BaAlBO$_{3}$F$_{2}$ (P6$_{3}$/m), neutral O-site vacancy (V$_\text{O}$), pure-element reservoirs, 48-atom supercell by LDA (remark: doubtful: it includes the strain energy of another functional's geometry) => defect formation enthalpy ΔH$_{f}$ 7.0 eV
BaMnP (P4/nmm), Se substituting for P, 1 in 8 by HISS => DOS within ~0.4 eV of E$_{F}$ 0.289 states/eV per atom, spin polarisation near the Fermi level -28.83 %, total magnetic moment per cell 33.06 Bohr magnetons, maximum site-projected spin moment 4.394 Bohr magnetons
Cs2TeCl4Br2 (I4/mmm) by HSEsol => theoretical lowest direct bandgap 3.348 eV, harmonic mean of the directional hole effective masses 1.555 m_0
Zr$_{6}$IrSb$_{2}$ (P31m), neutral Sb antisite on the Zr site (Sb$_\text{Zr}$) (14-fold site), 27-atom simulation cell by PBEsol => DOS within ~0.4 eV of E$_{F}$ 0.727 states/eV per atom
Ru4RhAl5 (P4/mmm), (101) surface, 8.7 Å film by r2SCAN+SOC => E$_{vac}$ − E$_{F}$ 3.9 eV
Nb$_{5}$Ru (P4/mmm), (110) face, 9.1 Å thick by PBEsol => E$_{vac}$ − E$_{F}$ 4.5 eV
CaBi$_{2}$RuO$_{6}$ (R3) by AM05 => DOS within ~0.4 eV of E$_{F}$ 0.384 states/eV per atom, spin polarisation near the Fermi level -64.10 %, maximum site-projected spin moment 1.364 Bohr magnetons
thenardite-type cadmium orthosilicate, (001) face, 11.8 Å thick by MS-B86bl => conduction band minimum below the vacuum level 4.9 eV
LiCoC4O4 (P-43m) by sX-LDA => theoretical widest DOS gap near the Fermi level E$_{F}$ 4.836 eV, theoretical E$_{gap}$ (HOMO-LUMO) 4.836 eV
BaSrBiAt (R3m) by PBEsol => harmonic mean of the directional hole effective masses 0.324 m_0, G$_{VRH}$ 12.03 GPa, VRH Young's modulus 30.49 GPa, elastic stiffness c11 41.11 GPa, elastic stiffness c12 13.78 GPa
Ti$_{3}$Ni$_{3}$GeSi$_{2}$, slab model of the (10$\bar{1}$0) surface, thickness ≈ 10 Å, indices referred to the ordered cell, Sn substituted for the outermost Si by HSE06 => E$_{vac}$ − E$_{F}$ 3.9 eV
TaIrCo (P63/mmc), (10-10) surface, 3.7 Å film by HSE06 => DOS within ~0.2 eV of E$_{F}$ 0.633 states/eV per atom
Zr$_{4}$TiIn$_{3}$ (I4/mmm), (100) face, 8.7 Å thick by HSE06 (remark: doubtful: it includes the strain energy of another functional's geometry) => E$_{surf}$ 1.5 J/m²
alumina (Pm), N-for-O substitution (N$_\text{O}$) (site 8 of 9), sublattice concentration 1/18 by HSE06 (remark: doubtful) => theoretical widest DOS gap near the Fermi level E$_{F}$ 3.255 eV [measured: undoped Al2O3 (phase not stated): band gap 9.0 eV (bulk)]
UNiSb$_{2}$ (P4/nmm), (100) face, 8.6 Å thick by PBEsol+SOC (remark: doubtful: the cells may be in different spin or electronic states, so their differences needn't come from the stated change) => DOS within ~0.2 eV of E$_{F}$ 1.732 states/eV per atom, maximum site-projected spin moment 1.642 Bohr magnetons, maximum absolute local orbital moment 2.693 Bohr magnetons
CaZnGa$_{3}$, slab model of the (100) surface, approx. thickness 8 Å, Eu instead of the outermost Ca by HSE06 => theoretical band gap E$_{g}$ 0.0 eV
Sc3ZnN (R-3c) by MACE-MPA-0 (machine-learned potential) => formation energy -1.0 eV/atom
Al$_{2}$GeTe (I$\bar{4}$2d) by PBEsol (remark: doubtful) => static dielectric constant κ 14
ScPO$_{3}$ (R3m) by r2SCAN (remark: doubtful) => harmonic mean of the directional hole effective masses 8.752 m_0
hafnium triiodide (P$\bar{3}$1m), neutral interstitial I (I$_\text{i}$), iodine-rich, 24 atoms/cell by LDA (remark: doubtful: it includes the strain energy of another functional's geometry) => defect formation enthalpy ΔH$_{f}$ -0.2 eV
LaPd$_{4}$Se$_{2}$ (P4$_{2}$/mnm), S-for-Se substitution (S$_\text{Se}$), sublattice concentration 1/8 by TM => DOS within ~0.4 eV of E$_{F}$ 0.494 states/eV per atom
Lu4PdAuCu2 (Pm) by PET-OMat-S (machine-learned potential) => formation energy -0.6 eV/atom
Ti2VAu (Ama2) by PET-OMAD-S (machine-learned potential) => V/N 15 Å³ per atom
PtIn$_{5}$ (P2$_{1}$/m), (100) face, 12.5 Å thick by PBEsol => E$_{vac}$ − E$_{F}$ 4.2 eV